DFT results

SrLa2P2N6 in P-1, No. 2; vdW-DF-C09; calculated largest eigenvalue gap in the neighborhood of the Fermi level 2.130 eV; calculated energy gap between occupied and unoccupied states 2.130 eV
CrTi2Te4(110) slab in C2/m, No. 12, 10.8 Å film; DFT-PBEsol; DOS near E_F (about ±0.2 eV) 0.680 states/eV per atom; spin polarization near the Fermi level 22.75 %; max. atomic spin moment m_s 3.398 μB